- 3C-SiC (F-43m), Fe(C), 1 × 10²⁰ defects per cm³ in the +2 charge state, 2 unpaired spins each, iron displaced to an interstitial-like position next to its vacated site, excluding scattering by free carriers: r2SCAN + T-matrix and Boltzmann transport (remark: this method missed its lab check on dopants that give free carriers; the defect's scattering is probably a little low; leaves out scattering by the defect's spin or reorientation) mean phonon-defect scattering rate from the force-constant change alone (2 THz) 0.25 ns⁻¹, mean phonon-defect scattering rate from the force-constant change alone (3 THz) 1.5 ns⁻¹, mean phonon-defect scattering rate from the force-constant change alone (4 THz) 6.1 ns⁻¹, mean phonon-defect scattering rate from the force-constant change alone (6 THz) 100 ns⁻¹, mean phonon-defect scattering rate from the force-constant change alone (8 THz) 180 ns⁻¹, mean phonon-defect scattering rate from the force-constant change alone (12 THz) 120 ns⁻¹